compound; theory; result
O/Re(0001) at +1.5% strain; the mean of r2SCAN and BEEF-vdW; "O chemisorption energy at 1/4 ML -3.66 eV; incremental adsorption energy of O from 1/4 to 1/2 ML coverage -3.52 eV; differential adsorption energy of oxygen on going from 1/2 to 1 monolayer -3.06 eV; ΔΦ at 1/4 ML 0.10 eV; vertical vibrational frequency of oxygen at a coverage of 1/4 monolayer 525 1/cm; swap energy of the two topmost layers of the oxygen-covered surface 0.00 eV atom⁻¹"
adsorbed oxygen on a single-layer Rh skin on Ru(0001) (slab strained by +4%); the mean of r2SCAN and BEEF-vdW; "O chemisorption energy at 1/4 ML -1.95 eV; ΔΦ at 1/4 ML 0.41 eV; swap energy of the two topmost layers of the oxygen-covered surface -0.020 eV atom⁻¹"